Calculated properties

When the etch step (*Si)2(*SiH)Si(OH) + HF(g) → (*Si)2(*SiH)SiF + H2O(g) (HF replacing OH) on Si(100)-(2×1), with one OH and one H on each dimer, and every OH on the same side of the row (1.18 nm² cell) is calculated with transition-state theory on ωB97M-V//r2SCAN+rVV10 (remark: r2SCAN+rVV10 missed its lab check on barriers), the log10 of the rate per empty site in s⁻¹ for gas-phase reactant at 1 Torr crossing the barrier at 250 °C is -0.4, the log10 of the rate per empty site in s⁻¹ for gas-phase reactant at 1 Torr crossing the barrier at 600 °C is 0.5, the common logarithm of the elementary-step rate constant in s⁻¹ at 25 °C, referenced to the adsorbed state is -2.5, the common logarithm of the elementary-step rate constant in s⁻¹ at 250 °C, referenced to the adsorbed state is 3.7 and the common logarithm of the elementary-step rate constant in s⁻¹ at 600 °C, referenced to the adsorbed state is 7.0.
We ran transition-state theory on r2SCAN+rVV10 on the reaction O-SiH2I* + O3 → O-SiHI(OOOH)* (oxidant's insertion; following O-H* + SiH2I2 → O-SiH2I* + HI; the grafted Si is bonded to one O of the surface) on α-cristobalite SiO2(101) with 4.9 single silanols per nm² (1.63 nm² cell) (remark: not checked against measurements; one determinant describes ozone poorly) and found that its base-10 logarithm of the per-site rate (s⁻¹, per free site) of barrier crossing from the gas at 1 Torr and 100 °C is 3.9, its base-10 logarithm of the per-site rate (s⁻¹, per free site) of barrier crossing from the gas at 1 Torr and 200 °C is 3.5, its base-10 logarithm of the per-site rate (s⁻¹, per free site) of barrier crossing from the gas at 1 Torr and 300 °C is 3.3, its base-10 logarithm of the per-site rate (s⁻¹, per free site) of barrier crossing from the gas at 1 Torr and 400 °C is 3.2, its log k (base 10, s⁻¹) referenced to the adsorbed state, T = 100 °C is 9.9 and its log k (base 10, s⁻¹) referenced to the adsorbed state, T = 200 °C is 10.5.